[band alignment in G0W0 (on r2SCAN's bands)] triclinic UV2O10Se (P-1, #2), (10-1) surface: ionization energy (G0W0) = 9.13 eV, EA (G0W0) = 5.38 eV
[r2SCAN+rVV10] monoclinic YTl2Cs6Te4F23 (C2/m, #12): B_0 = 22 GPa
[r2SCAN] orthorhombic Sn2Ga4Zr14CsSi8 (Immm, #71): mean atomic volume = 20 Å³/atom
[r2SCAN+rVV10] triclinic As6S5 (P1, #1), nonmagnetic calculation: calculated band gap E_g = 1.7 eV
[r2SCAN+U] orthorhombic FeKSi4O10 (P21212, #18), element: O: surface V_O formation energy = 5.23 eV
[r2SCAN] hexagonal W6Ti3CsSi18N36 (P-6m2, #187): B_0 = 73 GPa
[PBEsol] monoclinic TiZr2Hf2C3N2 (C2/m, #12): B_0 = 257 GPa
[r2SCAN] Cs12Ag6Bi5AuCl36 (C2/m), (100) surface: surface formation energy = 0.2 J m-2
[r2SCAN] hexagonal AlCo3Sc2 (P63/mmc, #194), (11-23) surface: surface formation energy = 2.0 J m-2
[r2SCAN+rVV10] monoclinic SnTa3CsSb2 (C2/m, #12): magnetic moment per atom = 0.0 μ_B/atom
[r2SCAN] trigonal HfThYN3 (P3m1, #156): mean atomic volume = 14 Å³/atom
[r2SCAN] Ti2Al4C5 (R-3m): mean atomic volume = 11 Å³/atom
[r2SCAN+rVV10] Nb2O5 (C2/m): calculated band gap E_g = 3.1 eV [experiment: Nb2O5 (amorphous): band gap 3.4 eV]
[r2SCAN+rVV10] monoclinic Re3W2O2N8H5 (Cm, #8), (401) surface (remark: may be polar): surface formation energy = 1.8 J m-2
[r2SCAN] NbGe (P213): formation energy = -0.4 eV/atom
[a search for surface states (r2SCAN+rVV10)] orthorhombic Mg6SbAsN2 (Pmma, #51) (remark: may differ on a face or cut of like energy): calculated surface electronic gap from a semilocal exchange-correlation functional = 1.19 eV
[r2SCAN+rVV10] monoclinic Sn2InSe2Br (P21/m, #11), (101) surface: surface formation energy = 0.3 J m-2
[r2SCAN+rVV10] tetragonal In7ZnPd6Rh2 (P4/mmm, #123), (108) surface: surface formation energy = 1.3 J m-2
[G0W0@r2SCAN (with r2SCAN's spin-orbit coupling added)] monoclinic MgAg2SiSe3S (Cm, #8): calculated E_g^dir (G0W0+SOC) = 2.23 eV, calculated energy of the minimum direct gap above E_g in G₀W₀ with SO coupling = 0.04 eV
[the study of doping limits (r2SCAN+rVV10, against HSE06's band edges)] GaSbS3 (Cmc21): n-type pinning energy below the CBM = 0.86 eV
[r2SCAN] tetragonal Al3InP4 (I-42m, #121): elastic shear modulus = 47 GPa, Young's modulus of elasticity = 118 GPa
[G0W0@r2SCAN (with r2SCAN's spin-orbit coupling added)] tetragonal PdBaS2 (I41/amd, #141): calculated E_g^dir (G0W0+SOC) = 1.94 eV, calculated energy of the minimum direct gap above E_g in G₀W₀ with SO coupling = 0.17 eV
[r2SCAN] AuTaO3 (C2/m): magnetic moment per atom = 0.0 μ_B/atom
[rev-vdW-DF2] orthorhombic Na2SeS4 (P21212, #18): formation energy = -0.5 eV/atom
[r2SCAN] orthorhombic NiCoSi2 (Pmn21, #31) (remark: the magnetic order is undecided): site magnetic moment (max.) = 0.18 μ_B, volume magnetization μ_0M = 0.04 T, modulus of the electron spin polarization P(E_F) = 8 %, energy by which FM order is favored over the best competing order = 1 meV per magnetic atom
[HSE06] SnSi9 (C2/m): calculated band gap E_g = 0.7 eV
[r2SCAN+rVV10] Ag3InSb2S6 (R3): crystal density = 4.78 g cm⁻³, decomposition energy (negative if stable) = 60 meV per atom, E_coh per atom = 3.32 eV/atom
[r2SCAN] rhombohedral V3N2 (R-3c, #167), dilute solid solution of copper: Cu solution enthalpy = 2.19 eV, Cu dissolution enthalpy under solute-saturated conditions = 2.19 eV, volume change per Cu solute atom = 0.8 Å3, heat of solution at saturation minus that from the element = 0.00 eV
[RPA, on RPBE's structures] orthorhombic Pd3S (Cmcm, #63), (001) surface: E_ads^RPA(OH) = -0.03 eV
[r2SCAN] Ca5Zn7Mo6O30 (P-1): calculated band gap E_g = 3.0 eV
[r2SCAN] cubic VBiO4 (P-43m, #215): crystal density = 5.24 g cm⁻³, E_coh per atom = 5.05 eV/atom [experiment: VBiO4 (pucherite, Pbcn): density 6.57 g/cm³]
[r2SCAN] Li2Ti4N5 (P-3m1): area-averaged γ of the equilibrium crystal shape (ECS) = 0.68 J m-2, dominant facet family's share of the equilibrium crystal shape (ECS) area = 76 %, flatness of the equilibrium crystal shape = 6.02, elongation of the Wulff polyhedron = 1, particle sphericity from the Wulff construction = 0.55, formation energy of a 5 nm nanoparticle = -1.532 eV/atom